Computed values

When triclinic Na2ZnSiSe3S (P1) is calculated with hybrid DFT (HSE06), the calculated bandgap energy is 3.51 eV.

When the (101) face of tetragonal platinum germanide (Pt4Ge) (I4/m) is calculated with DFT (r2SCAN), the work function φ is 5.03 eV.

When the (101) surface of Ba3Lu2O6 (I4/mmm) is calculated with DFT (r2SCAN), the γ_surf is 0.75 J m-2.

We ran DFT (r2SCAN) on the (121) face of orthorhombic aluminum hafnium oxide (Al2HfO5) (Pbam) and found that its γ_surf is 1.50 J m-2.